Within DFT (r2SCAN), orthorhombic Ca2Ni3 (Immm) is found to have a color coordinate L* of 78, a CIELAB a* of 2, a CIE 1976 b* coordinate of 2 and a colour coordinate C* (CIELAB) of 3.
Within DFT (r2SCAN), hexagonal SrRh6Sn3Sb (P-6m2) is found to have a color coordinate L* of 77, a CIELAB a* of 2, a CIE 1976 b* coordinate of 4 and a colour coordinate C* (CIELAB) of 5.
Within DFT (r2SCAN), CaLaPt (P4/mmm) is found to have a color coordinate L* of 83, a CIELAB a* of -9, a CIE 1976 b* coordinate of 25 and a colour coordinate C* (CIELAB) of 26.
tetragonal Ru2AlSi (P4/mmm) was studied in DFT (r2SCAN), where its color coordinate L* equals 61, its CIELAB a* equals -7, its CIE 1976 b* coordinate equals -11 and its colour coordinate C* (CIELAB) equals 13.
Within r²SCAN+rVV10, cubic Ba2ScHfS6 (Fm-3m) is found to have a color coordinate L* of 57, a CIELAB a* of -2, a CIE 1976 b* coordinate of -3 and a colour coordinate C* (CIELAB) of 4.
Within DFT (r2SCAN), monoclinic TiPd3Zn (C2/c) is found to have a color coordinate L* of 77, a CIELAB a* of 3, a CIE 1976 b* coordinate of -1 and a colour coordinate C* (CIELAB) of 3.
Within DFT (r2SCAN), orthorhombic HfPd4Pt3 (Immm) is found to have a color coordinate L* of 85, a CIELAB a* of -4, a CIE 1976 b* coordinate of 6 and a colour coordinate C* (CIELAB) of 7.
hexagonal Ti2RhPdAl2 (P-6m2) was studied in DFT (r2SCAN), where its color coordinate L* equals 81, its CIELAB a* equals 1, its CIE 1976 b* coordinate equals 2 and its colour coordinate C* (CIELAB) equals 2.